Calculated properties

Na3LaOs2Si2O12 (P21) by HSE06 → largest atomic moment 1.29 μB, magnetisation 0.00 T, lead of parallel spins over the best other order -186 meV per magnetic atom
W2TaHf (R3m, no. 160) by r²SCAN → density 16.47 g/cm³, energy above competing phases 8 meV/atom, cohesive energy 7.68 eV/atom, states at Fermi level 0.34 per eV per atom
Mo12CoZn11O48 (C2, no. 5) by r²SCAN+U → volume 35.2 Å³/atom
GaSbSe (P3m1, no. 156) by r²SCAN with spin-orbit coupling → inversion energy by r2SCAN (negative if inverted) -0.05 eV